DFT results

With r2SCAN meta-GGA, we obtain for Al3 Co1 Ni2 [P4/mmm] an energy of formation of -0.64 eV per atom.

With SevenNet-0 (machine-learned potential), we obtain for Ba2 S6 Sn1 Ti1 [P4mm] (-1.6% biaxial strain in the (001) plane) an energy relative to the unstrained cell of 3.669 meV/atom and a mean in-plane stress, positive in tension of -1.387 GPa.

With SevenNet-0 (machine-learned potential), we obtain for Ir7Zn [Fm-3m] a lowest optical phonon at the zone centre (negative if imaginary) of 60.08 cm⁻¹.

Calculations on InAl2N3 [Amm2] with DD-RSH-CAM yield a calculated smallest direct gap of 3.181 eV.